Computed values

When defect chalcopyrite cadmium gallium selenide (I-4) is calculated with HSEsol, the magnetic moment per atom is 0.00 μB per atom.
We ran r2SCAN+U on K2FeO3 (Cmcm) (remark: the magnetic order is undecided) and found that its magnetic moment per atom is 0.00 μB per atom.
We ran r2SCAN on RbMgHfF7 (Cmcm) and found that its magnetic moment per atom is 0.00 μB per atom.
We ran r2SCAN+rVV10 on Po2S (R3m) and found that its magnetic moment per atom is 0.00 μB per atom.
We ran r2SCAN+rVV10 on Mo3O8Cl2 (P1) and found that its magnetic moment per atom is 0.00 μB per atom.
We ran r2SCAN on Li4NiCrN4 (P2/c) and found that its magnetic moment per atom is 0.00 μB per atom.
When ZnThWO6 (Cm) is calculated with r2SCAN, the magnetic moment per atom is 0.00 μB per atom.
We ran PBE on Eu2RhSi (Amm2) and found that its magnetic moment per atom is 3.50 μB per atom.
When Rb5Ni2Pd3F15 (P4/mmm) is calculated with r2SCAN+U, the magnetic moment per atom is 0.00 μB per atom.
We ran r2SCAN on K2BeS2 (P21/c) and found that its magnetic moment per atom is 0.00 μB per atom.
When LiNdSeS (R3m) is calculated with r2SCAN (remark: 4f moments left out), the magnetic moment per atom is 0.00 μB per atom.
When (BrCl)(ICl) (Aem2) is calculated with r2SCAN+D4, the magnetic moment per atom is 0.00 μB per atom.
When WMnP2 (P63/mmc) is calculated with r2SCAN, the magnetic moment per atom is 0.00 μB per atom.
When P3N3Br6 (R3m) is calculated with r2SCAN+D4, the magnetic moment per atom is 0.00 μB per atom.
When Cr2MnCoP2 (Pmc21) is calculated with r2SCAN, the magnetic moment per atom is 0.00 μB per atom.
We ran r2SCAN on FeCr3O6 (R3) and found that its magnetic moment per atom is 0.40 μB per atom.